Computed values

crystal & space group & theory & result \\
\hline
tetragonal Eu4Sb2O & I4/mmm, no. 139 & optB86b-vdW+U & net magnetic moment μ 4.00 μB per atom \\
tetragonal GaAg2Ti3 & P4/mmm, no. 123 & DFT-r2SCAN & E_form -0.12 eV atom⁻¹ \\